DFT results

HSE06 with spin-orbit coupling predicts that La₃Bi₅O₁₂ (space group I-43m, #217) has a theoretical band gap of 3.8 eV.

DFT-HSE06 predicts that ZnGaAl₂SiN₅ (space group P2₁, #4) has a volume of 11 Å³ per atom.

DFT-r2SCAN gives the (0001) surface plane of LiLa₂S₃ (space group P-3m1, #164) (another cut) a surface energy of 0.5 J/m².

DFT-r2SCAN gives PtTlPb (space group F-43m, #216) a bulk modulus of 74 GPa.

r2SCAN, against HSE06's band edges gives N on the O site in AgCu₃Al₄O₈ (space group R-3m, #166) a dopant acceptor level above the valence-band top of 0.68 eV and a defect's deepest level, from the nearer band edge of 0.68 eV.

DFT-r2SCAN predicts that W₃Ge (space group P4/nmm, #129) (no spin) has an energy of formation of 0.1 eV per atom.

DFT-r2SCAN predicts that Hf₂FeIr₅B₂ (space group P4/mbm, #127) has a volume of 14 Å³ per atom.

r2SCAN+rVV10 predicts that ordered InW₁.₅Mo₁.₅Se₁.₅S₁.₅ (space group P-6, #174) (no spin) has a density of 7.85 g/cm³ and a cohesive energy of 5.14 eV/atom.

DD-r2SCANH with spin-orbit coupling gives Cu₆Mg₃Zn₄Al₄Se₁₆ (space group P1, #1) an excess of the least direct gap over the band gap by DD-r2SCANH of 0.00 eV.

DFT-r2SCAN gives CoPd (space group P-3m1) (remark: the magnetic order is undecided) a largest atomic moment of 2.10 μB, a magnetisation of 1.02 T, a size of the spin polarisation at Fermi level of 65 % and a lead of parallel spins over the best other order of 4 meV per magnetic atom. Experimentally, CoPd (phase not stated) has a saturation moment per atom of 1.16 μB. Experimentally, CoPd (phase not stated) has an ordered moment of 2 μB (for Co, neutron diffraction).

DD-r2SCANH with spin-orbit coupling gives schafarzikite-type ZnSb₂O₄ a theoretical band gap of 4.4 eV.

DFT-PBEsol predicts that the (0001) surface plane of ScGe₂Te₂ (space group R-3m, #166) has a work function of 5.3 eV.

r2SCAN+rVV10 predicts that the (112) surface plane of Sr₂La₅O₃N₄ (space group I4/mmm, #139) has a surface energy of 0.9 J/m².

r2SCAN+U+rVV10 gives CuReO₄ (space group I4₁/a, #88) a shear modulus of 17 GPa and a Young's modulus of 46 GPa.

DFT-r2SCAN gives LaAcAl₂O₆ (space group Fm-3m, #225) a net moment of 0.0 μB per atom.

DFT-HSE06 gives LaTiSbO₆ (space group P312, #149) a static permittivity of 21.